Computed values

Compound & Method & Remark & Result \\
\hline
Cr(100) [Im-3m] with an Al(100) [Fm-3m] overlayer, coincidence cell 2 & r²SCAN+rVV10 & - & interfacial work of separation 2.65 J m-2; shortest interatomic distance across the interface 2.55 Å; contact potential difference 0.504 eV \\
I4/mcm W2B(101) on Fm-3m NaI(100), fit 2 & r²SCAN+rVV10 & this method failed a lab check: work of separation & interfacial work of separation 0.807 J m-2 \\